## Rb4YAc3S8 (R-3m)
r2SCAN+rVV10 results
mean Bader basin volume (Rb): 28.8 Å³
mean Bader basin volume (Y): 15.4 Å³
mean Bader basin volume (Ac): 25.0 Å³
mean Bader basin volume (S): 36.6 Å³